The (100) face of CoGe (space group No. 62) (5.4 Å film) was studied in r2SCAN meta-GGA, where its mean distance to the nearest neighbour equals 2.440 Å, its distance between the film's outermost nuclei equals 4.854 Å and its shortest distance between two atoms equals 2.403 Å. Within r2SCAN meta-GGA, the (11-20) surface of Mg8LaSb6 (space group R-3) (8.1 Å film) is found to have a mean distance to the nearest neighbour of 2.846 Å, a distance between the film's outermost nuclei of 6.941 Å and a shortest distance between two atoms of 2.759 Å. A film, in (110) orientation, of TiPt₂Al (about 8 Å thick, with In for the outermost Al) was studied in DFT (PBEsol), where its mean distance to the nearest neighbour equals 2.646 Å, its height between the outermost atoms equals 7.197 Å and its distance from a replaced site to the nearest atom of the rest of the film equals 2.785 Å. Within HSE06 hybrid DFT, the (010) face of Ge₂STe (space group No. 11) (10.0 Å film) is found to have a mean distance to the nearest neighbour of 2.463 Å, a distance between the film's outermost nuclei of 8.112 Å and a shortest distance between two atoms of 2.216 Å. The (100) face of D022 NbAl₃ (space group No. 139) (9.6 Å film) was studied in r2SCAN meta-GGA, where its mean distance to the nearest neighbour equals 2.690 Å, its distance between the film's outermost nuclei equals 7.681 Å and its shortest distance between two atoms equals 2.657 Å. A film, in (101) orientation, of Fe₄CoSi (about 11 Å thick (on the ordered crystal's own axes), with Os for the outermost Fe) was studied in DFT (PBEsol), where its mean distance to the nearest neighbour equals 2.392 Å, its height between the outermost atoms equals 9.711 Å and its distance from a replaced site to the nearest atom of the rest of the film equals 2.401 Å. A (111) film of YbSn3 (about 11 Å thick, with Ge for the outermost Sn) was studied in DFT (PBEsol), where its mean distance to the nearest neighbour equals 2.949 Å, its height between the outermost atoms equals 8.008 Å and its distance from a replaced site to the nearest atom of the rest of the film equals 3.091 Å. The (110) surface of galena (PbS) (space group Fm-3m) (6.3 Å film) was studied in r2SCAN meta-GGA, where its mean distance to the nearest neighbour equals 2.903 Å, its distance between the film's outermost nuclei equals 3.999 Å and its shortest distance between two atoms equals 2.897 Å. Within r2SCAN meta-GGA, the (101̄0) face of Ni₃In₂ (space group No. 194) (9.0 Å film) is found to have a mean distance to the nearest neighbour of 2.478 Å, a distance between the film's outermost nuclei of 7.682 Å and a shortest distance between two atoms of 2.375 Å. Within r2SCAN meta-GGA, the (110) surface of Ti8C3N2 (space group C2/m) (5.1 Å film) is found to have a mean distance to the nearest neighbour of 2.028 Å, a distance between the film's outermost nuclei of 3.524 Å and a shortest distance between two atoms of 1.981 Å. Within DFT (PBEsol), the (112̄0) face of TaVCrC₂ (space group No. 160) (7.4 Å film) is found to have a mean distance to the nearest neighbour of 1.974 Å, a distance between the film's outermost nuclei of 6.080 Å and a shortest distance between two atoms of 1.843 Å. Within r2SCAN+D3(BJ), a freestanding sheet of WSSe (space group No. 58) (3 layers) is found to have a mean distance to the nearest neighbour of 2.444 Å, a height between the outermost atoms of 16.29 Å and a mean spacing of the layers of 6.428 Å. The (010) face of FeCo₆Ga₃ (space group No. 11) (8.0 Å film) was studied in r2SCAN meta-GGA, where its mean distance to the nearest neighbour equals 2.403 Å, its distance between the film's outermost nuclei equals 6.464 Å and its shortest distance between two atoms equals 2.364 Å. Within r2SCAN meta-GGA, the (100) face of TaWO₄ (space group No. 31) (4.1 Å film) is found to have a mean distance to the nearest neighbour of 1.947 Å, a distance between the film's outermost nuclei of 2.768 Å and a shortest distance between two atoms of 1.918 Å. The (100) surface of MnFe7 (space group I4/mmm) (9.9 Å film) was studied in DFT (PBEsol), where its mean distance to the nearest neighbour equals 2.393 Å, its distance between the film's outermost nuclei equals 7.896 Å and its shortest distance between two atoms equals 2.376 Å. Within DFT (PBEsol), a (0001) film of V2Ru (about 13 Å thick ({111} on the underlying cubic axes), with Nb for the outermost V) is found to have a mean distance to the nearest neighbour of 2.530 Å, a height between the outermost atoms of 12.49 Å and a distance from a replaced site to the nearest atom of the rest of the film of 2.561 Å. A freestanding sheet of 2×2×2 charge-density-wave TiSe₂ (2 layers) was studied in rev-vdW-DF2, where its mean distance to the nearest neighbour equals 2.511 Å, its height between the outermost atoms equals 9.185 Å and its mean spacing of the layers equals 6.066 Å. The (110) face of CsVSe₃ (space group No. 20) (19.4 Å film) was studied in r2SCAN meta-GGA, where its mean distance to the nearest neighbour equals 2.601 Å, its distance between the film's outermost nuclei equals 17.29 Å and its shortest distance between two atoms equals 2.292 Å. Within r2SCAN meta-GGA, the (100) surface of ZrAl2Si (space group I4/mmm) (5.7 Å film) is found to have a mean distance to the nearest neighbour of 2.694 Å, a distance between the film's outermost nuclei of 3.839 Å and a shortest distance between two atoms of 2.638 Å. The (110) face of V₂Mo₁₃ (space group No. 2) (8.3 Å film) was studied in r2SCAN meta-GGA, where its mean distance to the nearest neighbour equals 2.550 Å, its distance between the film's outermost nuclei equals 7.665 Å and its shortest distance between two atoms equals 2.437 Å. Within r2SCAN meta-GGA, the (112̄0) face of In₅N₄P (space group No. 160) (7.2 Å film) is found to have a mean distance to the nearest neighbour of 2.148 Å, a distance between the film's outermost nuclei of 7.008 Å and a shortest distance between two atoms of 2.066 Å. Within DFT (PBEsol), a (001) film of Ta2Rh2In (about 8 Å thick (on the ordered crystal's own axes), with V for the outermost Ta) is found to have a mean distance to the nearest neighbour of 2.607 Å, a height between the outermost atoms of 6.116 Å and a distance from a replaced site to the nearest atom of the rest of the film of 2.538 Å. The (101̄0) face of NiAgBi₂ (space group No. 164) (11.1 Å film) was studied in r2SCAN meta-GGA, where its mean distance to the nearest neighbour equals 2.690 Å, its distance between the film's outermost nuclei equals 9.735 Å and its shortest distance between two atoms equals 2.644 Å. The (110) face of Pd₄Cu (space group No. 139) (5.8 Å film) was studied in r2SCAN meta-GGA, where its mean distance to the nearest neighbour equals 2.637 Å, its distance between the film's outermost nuclei equals 3.883 Å and its shortest distance between two atoms equals 2.545 Å. The (010) face of ZrTi₂WN₂ (space group No. 38) (6.9 Å film) was studied in r2SCAN meta-GGA, where its mean distance to the nearest neighbour equals 2.093 Å, its distance between the film's outermost nuclei equals 5.983 Å and its shortest distance between two atoms equals 2.007 Å. Within r2SCAN+D3(BJ), a freestanding sheet of TaMoS₃Se (space group No. 8) (3 layers) is found to have a mean distance to the nearest neighbour of 2.445 Å, a height between the outermost atoms of 15.52 Å and a mean spacing of the layers of 6.136 Å. Within r2SCAN meta-GGA, the (110) face of MgYAuCu (space group No. 216) (9.5 Å film) is found to have a mean distance to the nearest neighbour of 2.780 Å, a distance between the film's outermost nuclei of 7.495 Å and a shortest distance between two atoms of 2.741 Å. The (112̄0) face of MgLa₂VO₆ (space group No. 148) (8.3 Å film) was studied in HSE06 hybrid DFT, where its mean distance to the nearest neighbour equals 1.978 Å, its distance between the film's outermost nuclei equals 7.536 Å and its shortest distance between two atoms equals 1.726 Å. Within r2SCAN meta-GGA, the (101) face of Sc₅Si₃ (space group No. 140) (9.5 Å film) is found to have a mean distance to the nearest neighbour of 2.703 Å, a distance between the film's outermost nuclei of 8.294 Å and a shortest distance between two atoms of 2.618 Å. The (010) face of InGaAs₂ (space group No. 26) (7.2 Å film) was studied in HSE06 hybrid DFT, where its mean distance to the nearest neighbour equals 2.527 Å, its distance between the film's outermost nuclei equals 5.274 Å and its shortest distance between two atoms equals 2.506 Å. The (101̄0) face of Sc₃Pd₂Zn₃ (space group No. 189) (17.9 Å film) was studied in r2SCAN meta-GGA, where its mean distance to the nearest neighbour equals 2.703 Å, its distance between the film's outermost nuclei equals 16.32 Å and its shortest distance between two atoms equals 2.655 Å. The (101̄0) face of NiCu₂ (space group No. 164) (10.8 Å film) was studied in r2SCAN meta-GGA, where its mean distance to the nearest neighbour equals 2.443 Å, its distance between the film's outermost nuclei equals 9.902 Å and its shortest distance between two atoms equals 2.411 Å.